Q: What does PBE0-D3(BJ) give for gaseous Cu(guan)2 (guan: N,N'-diisopropyl-2-dimethylamidoguanidinato)?
A: The permanent electric dipole moment is 0.45 D, the HOMO eigenvalue is -5.51 eV, the calculated frontier orbital energy gap is 4.52 eV, the E$_{ZPE}$ is 1522.2 kJ/mol, the S° at T = 298 K is 834 J/(mol K) and the harmonic wavenumber of the most intense infrared absorption is 1589 cm-1.